{"formula": "ordered CuTe₀.₅S₁.₅", "sg": "Cc, No. 9", "xc": "r2SCAN", "mean energy of the longitudinal polar phonons [meV]": 23}
{"formula": "W₂MoS₆", "sg": "P-6m2, No. 187", "xc": "r2SCAN+rVV10 and r2SCAN", "mean energy of the longitudinal polar phonons [meV]": 47}
{"formula": "CBTS", "sg": "P3₁21, No. 152", "xc": "r2SCAN", "mean energy of the longitudinal polar phonons [meV]": 27}
{"formula": "TlDySe2", "sg": "R-3m", "xc": "r2SCAN+rVV10 and r2SCAN", "mean energy of the longitudinal polar phonons [meV]": 20}
{"formula": "Cu₃NbTe₂S₂", "sg": "Cmm2, No. 35", "xc": "r2SCAN", "mean energy of the longitudinal polar phonons [meV]": 34}
{"formula": "CdSiAsP", "sg": "Cc, No. 9", "xc": "r2SCAN", "mean energy of the longitudinal polar phonons [meV]": 33}
{"formula": "AgCNH₂S₂", "sg": "I-42d, No. 122", "xc": "r2SCAN", "mean energy of the longitudinal polar phonons [meV]": 22}
{"formula": "Ba₂Ag₂Se₃", "sg": "C2/m, No. 12", "xc": "r2SCAN+rVV10 and r2SCAN", "mean energy of the longitudinal polar phonons [meV]": 20}
{"formula": "Cu₂MgTiS₄", "sg": "I-42m, No. 121", "xc": "r2SCAN", "mean energy of the longitudinal polar phonons [meV]": 46}
{"formula": "Y₂Se₂S", "sg": "Cmcm, No. 63", "xc": "r2SCAN", "mean energy of the longitudinal polar phonons [meV]": 30}
{"formula": "Pr₄NS₃Cl₃", "sg": "P6₃mc, No. 186", "xc": "r2SCAN", "mean energy of the longitudinal polar phonons [meV]": 37}
{"formula": "SrAg₂Se₂", "sg": "P-3m1, No. 164", "xc": "r2SCAN+rVV10 and r2SCAN", "mean energy of the longitudinal polar phonons [meV]": 21}
{"formula": "ordered GaSb₀.₇₅As₀.₂₅", "sg": "I-42m, No. 121", "xc": "r2SCAN+rVV10 and r2SCAN", "mean energy of the longitudinal polar phonons [meV]": 30}
{"formula": "La₂MgNiO₆", "sg": "R-3, No. 148", "xc": "r2SCAN+U", "mean energy of the longitudinal polar phonons [meV]": 53}
{"formula": "Cs2AgSbCl6 double perovskite", "sg": "Fm-3m", "xc": "r2SCAN+rVV10 and r2SCAN", "mean energy of the longitudinal polar phonons [meV]": 25}
{"formula": "BiZnO₃", "sg": "R3, No. 146", "xc": "r2SCAN", "mean energy of the longitudinal polar phonons [meV]": 54}